Calculated properties

C on O's site with added H near the interface of amorphous SiO2 on amorphous InGaZnO4, 1.2 Å into the amorphous SiO2 from interface 1 by HISS (remark: one site in one model; a metastable level in HSE06; the passivant doesn't stay bonded at the defect; the defect moves or rebonds away from this site; a nearby site is lower; a lower state of another sort isn't counted; includes a wider rearrangement of the stack; an unsure charge correction; the same calculation in HSE06 missed its lab check) → (+4/+3) charge transition level above the a-InGaZnO4 VBM 2.60 eV